Simulation summary

amorphous oxide with a metal composition of In:Ga:Zn = 1:3:6, Zn atom (neighbours O at 1.92, 1.96, 2.05 and 2.13 Å; nearest metal Zn at 2.59 Å; 3.98 Å from the defect) at interstitial H (charge +1; as a hydroxyl; nearest metals Zn at 2.3 Å, Zn at 2.4 Å, Ga at 2.5 Å, Zn at 2.6 Å and Ga at 2.7 Å) / LAK ΔSCF on r²SCAN geometries (remark: not checked against measurements; a learned potential made the glass; without the cell's charged background, about 0.2 eV higher per unit of positive charge) / core-level Zn 2p binding-energy shift (relative to its element's mean in the defect-free film) 0.42 eV
amorphous In-Ga-Zn oxide (In:Ga:Zn = 1:1:4), Zn atom (neighbours O at 1.92, 1.93, 1.97 and 1.99 Å; nearest metal Ga at 3.14 Å; 2.4 Å from the defect) at interstitial H (charge +1; as a hydroxyl; nearest metals Zn at 2.4 Å, Ga at 2.4 Å, Zn at 2.6 Å, In at 2.7 Å and Ga at 3.3 Å) / r²SCAN ΔSCF (remark: not checked against measurements; a learned potential made the glass; includes a lasting rearrangement of the glass; without the cell's charged background, about 0.2 eV higher per unit of positive charge) / core-level Zn 2p binding-energy shift (relative to its element's mean in the defect-free film) 0.15 eV
a-In-Zn-O (cation ratio In:Zn = 1:2), Zn atom (neighbours O at 1.93, 1.94 and 1.95 Å; H at 1.65 Å; nearest metal In at 2.91 Å; 1.65 Å from the defect) at an O vacancy holding two H (charge +2; as one H on metal and a hydroxyl; the missing O was bonded to 2 In and 1 Zn; nearest metals Zn at 1.9 Å, In at 2.0 Å, In at 2.0 Å, In at 3.2 Å and Zn at 3.9 Å) / LAK ΔSCF on r²SCAN geometries (remark: not checked against measurements; a learned potential made the glass; without the cell's charged background, about 0.2 eV higher per unit of positive charge) / core-level Zn 2p binding-energy shift (relative to its element's mean in the defect-free film) 0.32 eV
amorphous oxide with a metal composition of In:Ga:Zn = 3:1:1, Zn atom (neighbours O at 1.89, 1.94, 1.96 and 2.06 Å; nearest metal In at 2.97 Å; 2.29 Å from the defect) at interstitial H (charge +1; as a hydroxyl; nearest metals Zn at 2.3 Å, Zn at 2.5 Å, In at 2.6 Å, In at 2.8 Å and In at 2.8 Å) / r²SCAN ΔSCF (remark: not checked against measurements; a learned potential made the glass; includes a lasting rearrangement of the glass; without the cell's charged background, about 0.2 eV higher per unit of positive charge) / core-level Zn 2p binding-energy shift (relative to its element's mean in the defect-free film) 0.24 eV